DFT results

| crystal | system | method | remark | work function φ [eV] |
|---|---|---|---|---|
| BSe | neutral B-on-Se antisite defect (B(Se)) in a sheet, 36 atoms/cell | PBEsol | doubtful | 5.55 |